First-principles data

B2GP-PLYP-D3(BJ)//ωB97X-D3(BJ) predicts that the gas-phase dissociation Mo(C4H6) → Mo + 1,3-C4H6 (ligand: butadiene) (remark: not checked against measurements; a ground state's spin is unsure) has an energy required to break the bond at T = 0 K of 1.42 eV.